DFT results

At the HSE06 hybrid DFT level, a (010)-oriented surface of Sr-La-Au compound SrLaAu3 (Cmcm, No. 63) (14.3 Å thick) (remark: doubtful: it includes the strain energy of another functional's geometry) shows a surface energy σ of 0.71 J/m^2. At the r²SCAN+SOC level, a (110)-oriented surface of Mg-Nb-Ir compound MgNb2Ir3 (P4/mmm, No. 123) (4.1 Å thick) (remark: doubtful: it includes the strain energy of another functional's geometry) shows a surface energy σ of 2.14 J/m^2. At the optB88-vdW level, a (10-10)-oriented surface of Ca-Au-In compound CaAu2In (P63/mmc, No. 194) (12.2 Å thick) (remark: doubtful: it includes the strain energy of another functional's geometry) shows a surface energy σ of 1.11 J/m^2. At the DFT (PBEsol) level, pyrite-type FeTe2(001) surface (6.2 Å thick) shows a surface energy σ of 0.92 J/m^2. According to r²SCAN+SOC, ordered SnAs0.8P0.2(100) surface (I4/mmm, No. 139) (8.0 Å thick) (remark: doubtful: it includes the strain energy of another functional's geometry) has a surface energy σ of 0.47 J/m^2. According to MEAM (force field), a (10-10)-oriented surface of Fe-Co-Ni compound FeCo8Ni3 (P-31m, No. 162) (3.7 Å thick) has a surface energy σ of 2.11 J/m^2. At the MACE-MPA-0 (machine-learned potential) level, La6PSb5(010) surface (C2/m, No. 12) (13.5 Å thick) shows a surface energy σ of 0.86 J/m^2. At the optPBE-vdW level, a (001)-oriented surface of Y-Ni-Zn compound YNi2Zn4 (P42/mnm, No. 136) (4.0 Å thick) (remark: doubtful: it includes the strain energy of another functional's geometry) shows a surface energy σ of 1.32 J/m^2. At the SevenNet-l3i5 (machine-learned potential) level, a (110)-oriented surface of Ta-Ni-Ga compound TaNi2Ga (Fm-3m, No. 225) (6.3 Å thick) shows a surface energy σ of 1.49 J/m^2. According to r2SCAN meta-GGA, a (11-20)-oriented surface of Mn-Ni-Sn compound MnNiSn (P63/mmc, No. 194) (6.5 Å thick) has a surface energy σ of 1.20 J/m^2. At the MACE-MPA-0 (machine-learned potential) level, the (100) surface of AlAsO4 (Cmmm) (9.0 Å film) shows a surface energy σ of 1.84 J/m^2. At the SevenNet-l3i5 (machine-learned potential) level, a (001)-oriented surface of calcium indium nitride (Ca3InN3) (Cmcm, No. 63) (12.5 Å thick) shows a surface energy σ of 0.52 J/m^2.